Calculated properties

| Formula | Symmetry | System | Functional | Remark | Result |
|---|---|---|---|---|---|
| La3CuSnSe7 | P63 | -4.5% uniaxial strain along [11-20] | DFT-PBEsol | - | minimum optical phonon frequency ω_min at the Γ point (imaginary modes negative) 29.27 cm^-1 |
| ordered Sn0.75Si0.25O2 | P3 | - | MACE-MPA-0+D3(BJ) (machine-learned potential) | doubtful: the cell and its end members may not have kept one structure | ΔE_mix vs. P6322 SiO2 and P6322 SnO2 14.06 meV/atom |
| Cs3AgTe | P63/m | - | SevenNet-0 (machine-learned potential) | - | elastic tensor component C44 4.95 GPa; isotropic Poisson ratio (VRH) 0.368; polycrystalline longitudinal elastic wave velocity vl 1.834 km s⁻¹; transverse elastic wave velocity in the polycrystal 0.839 km s⁻¹; Debye temperature from elastic constants 76.18 K |
| SbI3Br2Cl6 | P-1 | - | r2SCAN+D3(BJ) | - | longest center-to-vertex distance in the Br coordination polyhedron 2.507 Å |
| CaMgGe | P63/mmc | - | DFT-HSE06 | - | elastic tensor component C33 43.46 GPa; elastic tensor component C44 42.88 GPa; isotropic Poisson ratio (VRH) 0.178; polycrystalline longitudinal elastic wave velocity vl 5.313 km s⁻¹; transverse elastic wave velocity in the polycrystal 3.324 km s⁻¹; Debye temperature from elastic constants 380.4 K |
| Sr2SnPbSi | Pm | - | optB88-vdW | - | atomic volume 32.4 Å3/atom |
| ordered Hf0.25Zr0.75C | I4/mmm | - | DFT-PBEsol | - | DOS within ~0.2 eV of EF 0.144 states/eV per atom |
| MgZn4S4Se | Imm2 | - | DFT-r2SCAN | - | theoretical minimum vertical band gap 2.569 eV |
| NaAlAsH | P63mc | at 6 GPa | PBEsol+D3(BJ)-ATM | - | total (electronic + ionic) dielectric constant 9.7 |
| V2Ir3 | I4/mmm | - | DFT-HSE06 | - | E_form -0.35 eV per atom |
| Au2InAlS2Se2 | P1 | - | DFT-HSE06 | - | density 6.276 g/cm³; mean nearest-neighbour (NN) spacing 2.361 Å; lattice parameter a 6.018 Å; b lattice parameter 6.177 Å; unit-cell edge length c 6.861 Å; mean distance between the gold site and the 4 closest atoms 2.707 Å |
| L21 TiCu2Al | - | +1% biaxial strain in the (110) plane | DFT-HSE06 | - | DOS within ~0.2 eV of EF 0.334 states/eV per atom; avg. Fermi velocity vF 6.497 10⁵ m/s; strain energy 2.314 meV/atom; avg. in-plane stress (+ = tension) 2.647 GPa |
| GaAlAsSb | R3m | -2% biaxial strain in the (0001) plane | DFT-HSE06 | - | theoretical E_gap 0.30 eV |
| Ta2CoAl3 | R-3m | -0.5% uniaxial strain along [11-20] | DFT-HSE06 | - | DOS within ~0.2 eV of EF 0.540 states/eV per atom; strain energy 0.229 meV/atom; uniaxial stress σ (positive in tension) -1.170 GPa |
| ordered GaTe0.75Se0.25 | Pm | +4.5% shear strain between [100] and [010] | PET-OMat-S+D3(BJ) (machine-learned potential) | without LO-TO splitting | highest optical phonon frequency at Γ 281 cm^-1 |
| La2YFe3Si6 | C2/m | - | DFT-r2SCAN | - | atomic volume 17.5 Å3/atom |
| Cu3Ag3Al2 | P-62m | - | EAM (force field) | - | bulk modulus B 94 GPa |
| Ta4Pd5Au | Cmmm | - | DFT (LDA) | doubtful: it includes the strain energy of another functional's geometry | E_form -0.30 eV per atom |
| SrPbBr4 | P4/mmm | - | DFT-PBEsol | doubtful | harmonic average of the effective mass of holes over crystal directions 0.956 m_0 |
| disodium diselenide | P-62m | - | DFT-HSE06 | - | theoretical E_gap 0.00 eV |
| SrThBr6 | R-3 | on the lattice of SrThCl6 | DFT-r2SCAN | - | minimum optical phonon frequency ω_min at the Γ point (imaginary modes negative) 27.93 cm^-1 |
| PbCdSn2Sb4 | I-4 | - | DFT-r2SCAN | - | density 5.704 g/cm³; mean nearest-neighbour (NN) spacing 2.879 Å; lattice parameter a 6.817 Å; unit-cell edge length c 13.08 Å; mean distance between the lead site and the 4 closest atoms 3.076 Å |
| LiZn2InO4 | I-42m | - | DFT-PBEsol | - | electron effective mass 0.21 m_0 |
| Sc2In3Ga3N8 | P3m1 | - | DFT (LDA) | - | theoretical E_gap 0.66 eV |